DFT results

KGe₅As₅P₂ (Pmc2₁, #26) by r²SCAN+rVV10 → net moment 0.00 μB/atom
Li-Ru-Rh-Ir compound Li₂Ru₄RhIr (P3m1, #156) by r²SCAN → net moment 0.00 μB/atom
NH3OF4 (R3m) by r²SCAN+rVV10 → net moment 0.00 μB/atom
zinc titanium nitride ZnTiN₂ (P4̄m2, #115) by r²SCAN → net moment 0.00 μB/atom
Ba₅Sb₂Te₅F₆ (Pm, #6) by rev-vdW-DF2 → net moment 0.00 μB/atom
LiRh3H8 (Pm-3m) by PBEsol → net moment 0.00 μB/atom
Li₄ZnPF₃ (Cmcm, #63) by r²SCAN → net moment 0.00 μB/atom
Th₄Si₃As (Pm3̄m, #221) by r²SCAN → net moment 0.00 μB/atom
magnesium zinc fluoride MgZnF₄ (P2₁/c, #14) by r²SCAN → net moment 0.00 μB/atom
BaTl2H2 (P-3m1) by r²SCAN → net moment 0.00 μB/atom
rock salt TaC (Fm3̄m, #225) by r²SCAN+rVV10 → net moment 0.00 μB/atom
Lu₂B₂N (R3̄m, #166) by r²SCAN → net moment 0.00 μB/atom